r²SCAN gives a (116)-oriented surface of P2Rh2Sr in I4/mmm, #139 a vacuum work function of 3.5 eV.
r²SCAN gives AgCdCuSe4Si in I-4, #82 a static dielectric constant ε0 of 11.
r²SCAN predicts that AlGe2SiY2 in Pnma, #62 has a formation energy of -0.7 eV atom⁻¹.
r2SCAN with spin-orbit coupling predicts that rock-salt TiC in Fm-3m has a r2SCAN+SOC band gap of 0.00 eV.
derived from HSE06, and from the Bethe-Salpeter equation (on r2SCAN's bands, from G0W0's gap), with any spin-orbit correction gives Ga2Ge2O7 in P21/c, #14 a lowest bright exciton energy (incl. any SOC shift) of 5.17 eV.
r2SCAN+rVV10 gives In3Rh4Sc in I4/mmm, #139 an elastic shear modulus of 65 GPa and a Young's modulus of 174 GPa.
r2SCAN+rVV10 predicts that Sr3P4 in Fdd2 has a formation energy of -1.2 eV atom⁻¹.
r²SCAN predicts that the (221) surface of Mg2Ni2Ga in C2/c (no spin) has an E_surf of 1.4 J/m2.
r2SCANh predicts that wollastonite-type CaGeO3 has a computed electronic band gap of 5.2 eV.
r2SCANh gives ordered Zr0.75Ti0.25GeO3 in Pm, #6 an electronic contribution to the dielectric constant of 4.70, a frequency of the lowest Γ-point optical mode of 81 cm⁻¹ and a highest phonon frequency at Γ with the non-analytical term correction of 789 cm⁻¹.
r²SCAN predicts that the (111) surface of CsMgNbO4 in F-43m has an E_surf of 0.5 J/m2.
r²SCAN predicts that AuLa2Ni2 in Cmmm, #65 has a total magnetic moment per atom of 0.0 Bohr magnetons per atom.